Computed values

When CoHf2 (#140) is calculated with rMS-RPBEl, the density of states N(E) averaged over approximately EF ± 0.2 eV is 0.976 states/eV per atom.